A C-on-O substitution (C_O) in corundum (Al2O3) (neutral, 2 unpaired electrons) was studied in r2SCAN + T-matrix (remark: not checked against measurements; leaves out scattering by the defect's spin or reorientation), where its lowest resonance frequency of phonon scattering from scattering phase shifts, sharp and broad resonances alike equals 8.8 THz.